wurtzite AlN (space group P6$_{3}$mc), Sc$_{\mathrm{Al}}$–H$_{\mathrm{i}}$, charge -1, atom: Sc with 1 H at 1.83 Å and 4 N at 2.07 to 2.12 Å, part of the defect
functional: r2SCAN ΔSCF
remark: such values missed their lab check, which had only other elements
Sc 2p core-level shift with respect to Sc_Al in the 0 charge state: -0.90 eV
initial-state term of ΔE$_{B}$(Sc 2p) (reference: Sc on the Al site, defect charge 0): -0.82 eV
core-hole screening contribution to the Sc 2p binding-energy shift with respect to substitutional Sc_Al with charge 0: -0.08 eV